DFT results

B3 CaO by HSEsol → theoretical energy gap 4.6 eV [experimental value: CaO (Fm-3m): band gap 6.9 eV (direct, from optical data)]